First-principles data

orthorhombic RbCN (Pmmn, No. 59) was studied in r2SCAN+rVV10, where its density equals 2.42 g/cm³ and its cohesive energy equals 4.82 eV/atom. As measured, RbCN (Fm-3m) has a density of 2.3 g/cm³. Nb2N3 (Immm) was studied in DFT (r2SCAN), where its width of the hyperbolic range of photon energy equals 0.98 eV, its chroma C* equals 9, its lightness L* equals 69, its redness a* equals -2, its yellowness b* equals -9 and its least plasma energy over polarisations equals 1.11 eV. Within r2SCAN with spin-orbit coupling, rhombohedral Sn2BaP2 (R-3m, No. 166) is found to have an inversion energy by r2SCAN (negative if inverted) of 0.08 eV. monoclinic Tl4I4O3 (Cm, No. 8) was studied in DFT (r2SCAN), where its electronic permittivity equals 5.48. Within DFT (r2SCAN), tetragonal Au2BrCl (P42cm, No. 101) (temperature: 300, doping: 19) is found to have a conductivity mass with 10¹⁹ electrons per cm³ at 300 K of 0.92 mₑ, a complexity factor with 10¹⁹ electrons per cm³ at 300 K of 1.1, a peak power factor with electrons at 300 K for 10 fs along the best axis of 5.1 μW/(cm K²), a conductivity mass with 10¹⁹ holes per cm³ at 300 K of 0.80 mₑ, a complexity factor with 10¹⁹ holes per cm³ at 300 K of 7.1 and a peak power factor with holes at 300 K for 10 fs along the best axis of 43.9 μW/(cm K²). CsBr2Cl (Pmc21) was studied in an independent-particle absorption spectrum (r2SCAN+rVV10, shifted to HSE06's gap), where its birefringence at 589 nm equals 0.938, its refractive index at 589 nm equals 2.21 and its calculated height of the onset of absorption above the band gap equals 0.15 eV. B1 LaP (temperature: 300) was studied in a constant relaxation time in r2SCAN with spin-orbit coupling, where its Seebeck coefficient without doping at 300 K equals -110 μV/K. Within DFT (PBEsol), tetragonal RhScH2 (P4/mmm, No. 123) is found to have a coherence length without defects of 283 nm, a product of λ and the phonons' mean square energy of 1467 meV², a spread of the superconducting gap over the Fermi surface of 64 %, a London penetration depth without defects of 44 nm and a logarithmic mean energy of the phonons that couple of 25.3 meV. Within r2SCAN+rVV10, KLiPdSb2 (Cmcm) (remark: without LO-TO splitting) is found to have a highest zone-center phonon of 253 cm⁻¹. rhombohedral InBiTe3 (R-3m, No. 166) was studied in r2SCAN+rVV10, where its lowest optical vibration equals 16 cm⁻¹ and its highest vibration at Γ, with the longitudinal shift equals 159 cm⁻¹. Within DFT (r2SCAN), monoclinic SrSiS2 (P21/m, No. 11) is found to have a density of 2.70 g/cm³ and an energy above competing phases of 93 meV/atom. tetragonal Al2PbS4 (I422, No. 97) was studied in hybrid DFT (HSE06), where its calculated least direct gap equals 3.23 eV.